Simulation summary

According to ωB97X-D3(BJ), gaseous Te(SiMe3) (name: (trimethylsilyl)tellurium) has a ZPE of 3.050 eV.